DFT results

According to DFT (r2SCAN), amorphous Si₀.₇₁Y₀.₂₉OxNy (N/(N+O) = 0.5) (remark: a learned potential made the glass) has a static dielectric constant of 11.0. According to DFT (r2SCAN), amorphous Sb₃₂Se₆₈ (remark: a learned potential made the glass) has a static dielectric constant of 26.0. At the DFT (r2SCAN) level, amorphous HfO₂-TiO₂-Lu₂O₃ (37.6 mol% TiO₂ and 7.5 mol% Lu₂O₃, balance HfO₂) (remark: a learned potential made the glass) shows a static dielectric constant of 21.2. At the DFT (r2SCAN) level, amorphous Ge22Te28S25Se25 (remark: a learned potential made the glass) shows a static dielectric constant of 10.8.